Simulation summary

tetragonal HgGeSb₂ [I4̄2d, #122], (110) facet, d_slab = 11.2 Å | PBEsol | surface energy: 0.43 J/m2
orthorhombic ZrPtPd₂ [Cmcm, #63], (001) facet, d_slab = 9.2 Å | PBEsol | surface energy: 1.82 J/m2
rhombohedral Pb₄CdS₃Se₂ [R3m, #160], (112̄0) facet, d_slab = 6.2 Å | PBEsol (remark: doubtful: the cell's symmetry or starting geometry may have kept it from a lower structure) | surface energy: 0.51 J/m2
orthorhombic Co₂Pt₂Cu [Imm2, #44], (010) facet, d_slab = 5.4 Å | PBEsol | surface energy: 2.31 J/m2
Ba2AuCu [Amm2], (010) surface, 11.3 Å film | LDA (remark: doubtful: it includes the strain energy of another functional's geometry) | surface energy: 0.69 J/m2
trigonal Fe₅Si [P3̄m1, #164], (101̄0) facet, d_slab = 13.6 Å | MACE-MPA-0 (machine-learned potential) | surface energy: 2.59 J/m2
monoclinic In₃SbS₆ [P2₁/m, #11], (010) facet, d_slab = 7.7 Å | PBEsol | surface energy: 0.38 J/m2
tetragonal InGaTe₂ [I4/mcm, #140], (101) facet, d_slab = 13.0 Å | vdW-DF-cx (remark: doubtful: it includes the strain energy of another functional's geometry) | surface energy: 0.53 J/m2
rhombohedral NiCuF₆ [R3̄, #148], (112̄0) facet, d_slab = 4.9 Å | PET-OMat-S (machine-learned potential) | surface energy: 0.47 J/m2
rhombohedral HfTi₂C₂ [R3̄m, #166], (112̄0) facet, d_slab = 4.7 Å | HSE06 (remark: doubtful: it includes the strain energy of another functional's geometry) | surface energy: 3.04 J/m2
Hf4TiC5 [I4/m], (100) surface, 14.4 Å film | rev-vdW-DF2 (remark: doubtful: it includes the strain energy of another functional's geometry) | surface energy: 2.80 J/m2
V11Fe [Immm], (001) surface, 6.2 Å film | HISS (remark: doubtful: it includes the strain energy of another functional's geometry) | surface energy: 3.01 J/m2
monoclinic Tl₂Pb₂Se₃ [C2/m, #12], (110) facet, d_slab = 12.4 Å | r2SCAN | surface energy: 0.26 J/m2
tetragonal Fe₈Zn [I4/mmm, #139], (100) facet, d_slab = 8.4 Å | optPBE-vdW (remark: doubtful: it includes the strain energy of another functional's geometry) | surface energy: 2.55 J/m2
Bi2SSe2 [Pnma], (001) surface, 17.3 Å film | SevenNet-l3i5 (machine-learned potential) | surface energy: 0.16 J/m2
orthorhombic MgZn₄O₅ [Immm, #71], (010) facet, d_slab = 8.5 Å | LDA (VWN) (remark: doubtful: it includes the strain energy of another functional's geometry) | surface energy: 1.03 J/m2
Ti5WGe2Si2 [Cmmm], (100) surface, 7.1 Å film | PET-OMAD-S (machine-learned potential) | surface energy: 1.95 J/m2
trigonal Mn₂AlO₆ [P3̄1m, #162], (101̄0) facet, d_slab = 4.1 Å | MACE-MPA-0 (machine-learned potential) | surface energy: 1.86 J/m2
rhombohedral TiZn₆ [R3̄m, #166], (0001) facet, d_slab = 20.7 Å | r²SCAN+rVV10 | surface energy: 1.39 J/m2
hexagonal SrHSBr [P6₃mc, #186], (112̄0) facet, d_slab = 7.0 Å | rev-vdW-DF2 (remark: doubtful: it includes the strain energy of another functional's geometry) | surface energy: 0.42 J/m2
tetragonal FrNa₂AsS₄ [I4̄2m, #121], (100) facet, d_slab = 3.6 Å | r2SCAN | surface energy: 0.29 J/m2
orthorhombic Mg₈Au₃Sn₂ [Cmmm, #65], (010) facet, d_slab = 6.8 Å | PET-MAD-S 1.6 (machine-learned potential) | surface energy: 0.84 J/m2
tetragonal Mg₄NbPd₅ [P4/mmm, #123], (110) facet, d_slab = 8.3 Å | r2SCAN | surface energy: 1.42 J/m2
hexagonal Y₃RhGa₃Sn₂ [P6̄2m, #189], (101̄0) facet, d_slab = 6.2 Å | PBEsol | surface energy: 1.03 J/m2
Mg2Pd2In3 [C2/m], (100) surface, 9.1 Å film | r2SCAN | surface energy: 0.91 J/m2
hexagonal Sr₆PtBi₂ [P6̄2m, #189], (101̄0) facet, d_slab = 22.9 Å | HSE06 (remark: doubtful: it includes the strain energy of another functional's geometry) | surface energy: 0.40 J/m2
Fe2Pt2PdNi [Cm], (010) surface, 7.6 Å film | HSE06 (remark: doubtful: it includes the strain energy of another functional's geometry) | surface energy: 1.89 J/m2
hexagonal Zr₂Se [P6₃/mmc, #194], (112̄0) facet, d_slab = 6.9 Å | HSE06 (remark: doubtful: it includes the strain energy of another functional's geometry) | surface energy: 1.65 J/m2
tetragonal Hg₂ZnTe₃ [I4̄m2, #119], (100) facet, d_slab = 11.2 Å | PBEsol | surface energy: 0.23 J/m2
SrPtO3 [R-3], (11-20) surface, 8.3 Å film | HSE06 (remark: doubtful: it includes the strain energy of another functional's geometry) | surface energy: 1.09 J/m2
tetragonal BaZnTiSe₄ [P4/nbm, #125], (100) facet, d_slab = 12.2 Å | HISS (remark: doubtful: it includes the strain energy of another functional's geometry) | surface energy: 0.21 J/m2
monoclinic Ag₂Te₂S [C2/m, #12], (010) facet, d_slab = 8.5 Å | r2SCAN | surface energy: 0.32 J/m2